elementary step CH3C(O)CHCHCHC* + * → CH3C(O)CHCCHC* + H* on Ru(0001); harmonic transition-state theory on r2SCAN+rVV10//rev-vdW-DF2 (remark: the same calculation in rev-vdW-DF2 missed its lab check on barriers); log10(k$_f$/s⁻¹) at 200 °C 11.5; log10(k$_f$/s⁻¹) at 300 °C 11.8; log10(k$_f$/s⁻¹) at 400 °C 12.1; base-10 logarithm of the per-site reverse rate constant in s⁻¹ at 300 °C and unit coverages 7.7
H$_2$(ads) on Mo(110) precovered with cyclopentadienyl (Cp) groups at 1.7 per nm², 1.75 nm² cell; rev-vdW-DF2; net adsorbate charge (Bader partitioning of the electron density) -0.22 e; adsorption-induced work function change -0.05 eV; top harmonic vibrational frequency of the adsorbed species 2191 1/cm
reaction AlCpCl2* → AlCl2* + (Cp)* on Al/Rh-terminated RhAl(110); harmonic transition-state theory on r2SCAN+rVV10//rev-vdW-DF2 (remark: the same calculation in rev-vdW-DF2 missed its lab check on barriers); log10(k$_f$/s⁻¹) at 200 °C 8.9; log10(k$_f$/s⁻¹) at 300 °C 9.7; log10(k$_f$/s⁻¹) at 400 °C 10.2; base-10 logarithm of the per-site reverse rate constant in s⁻¹ at 300 °C and unit coverages 10.2; log10 of the reaction probability per incident gas molecule at 300 °C 0.0
gaseous Ge(NH2)⁻, triplet, anion of: amidogermanium; r2SCAN-D4//ωB97X-D3(BJ) (remark: the singlet is spin-contaminated, so the true gap is probably about twice this); electronic energy of the singlet state with respect to the triplet state 0.16 eV
Al$_2$Ti [Cmmm], Ti antisite on the Al site, the 2b Al site, with the a axis shorter than b; r2SCAN (remark: it's magnetic in only some functionals); point-defect relaxation volume from a 216-site supercell calculation 3.6 Å3; separation between the defect atom and its nearest Al neighbour 2.78 Å; Bader charge of the Ti defect atom 0.77 e; local magnetic moment of the Ti defect atom, positive when parallel to the cell's total moment 0.81 Bohr magnetons
H-transfer step from adsorbed (CH$_3$)$_3$CNH$_2$ to the Ir(111) surface, (CH$_3$)$_3$CNH$_2$* → CH$_3$C(CH$_2$)(CH$_3$)NH$_2$* + H*; optB88-vdW//rev-vdW-DF2 (remark: the same calculation in rev-vdW-DF2 missed its lab check); activation barrier relative to the adsorbed reactant 0.75 eV; E$_{TS}$ relative to the gas-phase reactant -0.87 eV
Zr(NMe2)4 adsorbed on bare α-Al2O3(0001), coverage 0.73 per nm², intact; r2SCAN+rVV10; surface deformation energy 1.48 eV; E$_{def}$(adsorbate) 3.72 eV; interaction energy of the deformed adsorbate and surface -11.59 eV; change in nonlocal dispersion energy on adsorption -1.07 eV
gas-phase reaction e + Si(SiH$_3$)Cl$_2$ → Si(SiH$_3$)Cl + Cl⁺ + 2e; PBE0-D3(BJ)//ωB97X-D3(BJ) (remark: not checked against measurements); thermodynamic threshold energy at 0 K 16.70 eV